At the r²SCAN level, A15 Mo3Sn (Pm-3n) (-1% biaxial strain in the (001) plane) shows a ρ of 10.36 g/cm3, a mean nearest-neighbour distance of 2.603 Å, a minimum distance from Mo to its nearest neighbors of 2.513 Å, a maximum first-shell bond length around molybdenum of 3.126 Å and an out-of-plane strain normal to (001) of 0.658 %.
At the r²SCAN level, NaIBr6 (R-3, #148) shows a C33 of 23.73 GPa, a C44 of 6.12 GPa, a ν_H of 0.292, a speed of sound (longitudinal, polycrystalline) of 2.281 km s⁻¹, a S-wave velocity of the polycrystalline material of 1.236 km s⁻¹ and a Debye temperature from elastic constants of 127.7 K.
At the HSE level, LuScNb2O8 (I-4m2) shows a calculated energy gap of 5.30 eV.
According to HSE, ordered Cd0.25Mg0.75Se0.75Te0.25 (R3m, #160) has a cell volume per atom of 28.7 A^3/atom.
At the r2SCAN+SOC level, Ta2NbCN2 (Pm) (+4.5% shear strain between [100] and [010]) shows an electronic DOS in a window of about ±0.2 eV centered on the Fermi energy of 0.218 states/eV per atom, a strain energy of 10.99 meV atom⁻¹ and a shear component of the stress tensor of 6.661 GPa.
At the PET-OMat-S (machine-learned potential) level, Hf3NbCN3 (I4mm, #107) shows a cell volume per atom of 11.7 A^3/atom.
According to r²SCAN, CaGeSeO6 (P312, #149) has a heat of formation of -1.73 eV/atom.
At the GGA-PBEsol level, FeIn (Pm-3m, #221) (remark: without LO-TO splitting) shows a top zone-centre optical mode of 213 cm-1.
According to SevenNet-0 (machine-learned potential), PbGeTeO6 (P312, #149) has a C44 of 32.37 GPa, a ν_H of 0.312, a speed of sound (longitudinal, polycrystalline) of 4.795 km s⁻¹, a S-wave velocity of the polycrystalline material of 2.505 km s⁻¹ and a Debye temperature from elastic constants of 344.0 K.
According to HSE12s, Sc4In3N7 (R3m, #160) has a CBM effective mass of 0.56 m_e.
According to HSE, Ti3NbAl2N2 (P3m1, #156) has a calculated energy gap of 0.00 eV.
According to LDA, In3P2N (P3m1) (remark: doubtful: it includes the strain energy of another functional's geometry) has a heat of formation of -0.04 eV/atom.